Calculated properties

| Crystal | Symmetry | Case | experiment | Theory | Remark | Result |
|---|---|---|---|---|---|---|
| Mg2Pt3Si | R-3m | neutral Mg-on-Si antisite, 24-atom cell | - | GGA-PBEsol | - | electronic density of states near the Fermi level (within about 0.4 eV) 0.236 states/eV per atom |
| Fe2Ba3O8 | No. 166 | - | - | GGA-PBEsol | doubtful: the average over energy may be far from the value at the Fermi level itself, and can even change the other way | electronic density of states near the Fermi level (within about 0.4 eV) 0.669 states/eV per atom |
| SnCdGePAs | No. 1 | Te_As, 1 out of 7 | - | r²SCAN | - | electronic density of states near the Fermi level (within about 0.4 eV) 0.134 states/eV per atom |
| ZnLa2Ge | No. 225 | - | - | vdW-DF2 | - | electronic density of states near the Fermi level (within about 0.4 eV) 0.822 states/eV per atom |
| fcc Fe | No. 225 | - | ordered moment = 0.7 μB (fcc, for Fe, metastable fcc phase) | optB88-vdW | - | electronic density of states near the Fermi level (within about 0.4 eV) 1.420 states/eV per atom; spin polarisation near the Fermi level -43.96 %; maximum spin magnetic moment on a single atom 2.580 Bohr magnetons |
| Al7Ag2La2Sr | No. 12 | - | - | GGA-PBEsol | - | electronic density of states near the Fermi level (within about 0.4 eV) 0.442 states/eV per atom |
| AlInCr4C2 | No. 187 | Cr_In^{0}, 32 atoms per supercell | - | HSEsol | - | electronic density of states near the Fermi level (within about 0.4 eV) 0.223 states/eV per atom; spin polarisation near the Fermi level -3.78 %; total spin magnetic moment of the cell 33.53 Bohr magnetons; maximum spin magnetic moment on a single atom 3.841 Bohr magnetons |
| AuNi3Hf4 | No. 6 | - | - | OFR2 | - | electronic density of states near the Fermi level (within about 0.4 eV) 0.696 states/eV per atom |
| GaInAlTe3 | No. 12 | - | - | LDA | - | electronic density of states near the Fermi level (within about 0.4 eV) 0.385 states/eV per atom |
| ZnPt3Ba2Si4 | No. 115 | Zn_Pt^{0} (5-fold site), 30 atoms per supercell | - | GGA-PBEsol | - | electronic density of states near the Fermi level (within about 0.4 eV) 0.451 states/eV per atom |
| SrCaRu2O6 | Amm2 | Cl substituting for O (site 2 of 4), 1 in 18 | - | GGA-PBEsol | - | electronic density of states near the Fermi level (within about 0.4 eV) 0.663 states/eV per atom |
| Zn2Ir4ZrHf | No. 123 | Va_Zr^{0}, 32 atoms per supercell | - | HSE03 | - | electronic density of states near the Fermi level (within about 0.4 eV) 0.260 states/eV per atom |
| Zn2AgZr | No. 225 | Al_Zn, 1 out of 16 | - | HISS | - | electronic density of states near the Fermi level (within about 0.4 eV) 0.342 states/eV per atom |
| Rh2RuZr3 | No. 164 | - | - | MS-PBEl | - | electronic density of states near the Fermi level (within about 0.4 eV) 0.871 states/eV per atom |
| Al2WNb3C2 | No. 156 | - | - | GGA-PBEsol | - | electronic density of states near the Fermi level (within about 0.4 eV) 0.373 states/eV per atom |
| IrTiSi | No. 62 | Va_Si^{0}, 24 atoms per supercell | - | LDA | doubtful: the average over energy may be far from the value at the Fermi level itself, and can even change the other way | electronic density of states near the Fermi level (within about 0.4 eV) 0.659 states/eV per atom |